We ran r2SCAN meta-GGA on the (010) surface of TaVNiB2 (Imm2) (no spin) and found that its work function is 5.4 eV.

We ran r2SCAN meta-GGA on a (170)-oriented Nb6Si5 surface (Ibam, orthorhombic) and found that its work function is 4.2 eV.

When a (0001)-oriented V4N5 surface (P63/mmc, hexagonal) is calculated with GGA-PBEsol, the work function is 6.6 eV.

When a (101)-oriented Au2BaGe2 surface (I4/mmm, tetragonal) is calculated with r2SCAN meta-GGA, the work function is 2.9 eV.